{"formula": "Mo(110), with half a layer of O in threefold hollows (2×1)", "case": "etch step *Mo + *OH + HF(g) → *Mo-F + H2O(g) (HF turning OH into H2O; once the site has reacted with 1 HF), 1.12 nm^2 surface supercell", "xc": "r2SCAN+rVV10", "Mo-F distance at the transition state (a bond that the reaction forms) [Å]": 2.13, "O-H distance at the transition state (a bond that the reaction forms) [Å]": 1.06, "F-H distance at the transition state (a bond that the reaction breaks) [Å]": 1.33, "O-Mo distance at the transition state (a bond that the reaction breaks, shortest of 3) [Å]": 2.28, "O-Mo distance at the transition state (a bond that the reaction breaks, longest of 3) [Å]": 3.32, "lower bound on the transition state's imaginary frequency [cm-1]": 109}